- 4H-carborundum (space group P63mc), C self-interstitial, 4H polytype, charge +1, spin 1/2, about C1 symmetry, nucleus: Si with 4 C at 1.83 to 1.87 Å, 1.83 Å from the atom with the most spin: r2SCAN on HSE06 geometries (remark: the isotropic part lacks core polarization) A_iso(²⁹Si) -13.3 MHz, anisotropic ²⁹Si hyperfine constant b (A∥ = a + 2b) -1.67 MHz
- diamond cubic elemental silicon (space group Fd-3m), H–Au complex (H_i–Au_Si), charge 0, spin 1, about Cs symmetry, nucleus: Si with 4 Si at 2.35 to 2.36 Å, 3.77 Å from the atom with the most spin, mean of 2 alike: DFT-HSE06 (remark: the ground state is unsure; the isotropic part lacks core polarization) A_iso(²⁹Si) -9.71 MHz, anisotropic ²⁹Si hyperfine constant b (A∥ = a + 2b) -2.27 MHz
- β-Si3N4 (space group P63/m), As on Si's site, charge 0, spin 1/2, about Cs symmetry, nucleus: Si with 4 N at 1.68 to 1.73 Å, 3.02 Å from the atom with the most spin, mean of 2 alike: r2SCAN on HSE06 geometries (remark: this charge is never the stable one; the isotropic part lacks core polarization) A_iso(²⁹Si) -19.2 MHz, anisotropic ²⁹Si hyperfine constant b (A∥ = a + 2b) -3.40 MHz